DFT results

DFT (LDA) gives HgCd2MgSe4 in I-42m, #121 a volume per atom of 27 Å³/atom.
MS-B86bl gives Sn2O in P-3m1, #164 a volume per atom of 19 Å³/atom.